DFT results

GaN, iron–arsenic defect pair (Fe_Ga–As_N), charge 0, spin 5/2, about C3v symmetry, nucleus: Ga with 4 N at 1.94 to 1.96 Å, 3.22 Å from the atom with the most spin, mean of 6 alike by DD-PBE0 on HSE06 geometries (remark: the isotropic part lacks core polarization) -> isotropic ⁶⁹Ga hyperfine coupling a 8.24 MHz, axial ⁶⁹Ga hyperfine coupling b (A∥ = a + 2b) 1.01 MHz
GaAs, gallium–carbon defect pair (Ga_As–C_As), charge 0, spin 1/2, about Cs symmetry, nucleus: Ga with 4 As at 2.45 to 2.46 Å, 6.17 Å from the atom with the most spin, mean of 2 alike by HSE06 hybrid DFT (remark: probably depends on the cell's size; the isotropic part lacks core polarization) -> isotropic ⁶⁹Ga hyperfine coupling a 14.1 MHz, axial ⁶⁹Ga hyperfine coupling b (A∥ = a + 2b) 6.17 MHz